Calculated properties

Calculations on a Ga atom (bonded to 6 O; to 5 O without the defect; 2.96 Å from the defect) at interstitial H (charge +1; as a hydroxyl; nearest metals In at 2.6 Å, Ga at 2.8 Å, In at 2.8 Å, Ga at 3.0 Å and Ga at 3.0 Å) in amorphous indium-gallium oxide (1:1 In:Ga) with LAK on r2SCAN geometries (remark: such values missed their lab check; a learned potential made the glass) yield a quadrupole coupling C_Q of ⁷¹Ga of -7.1 MHz.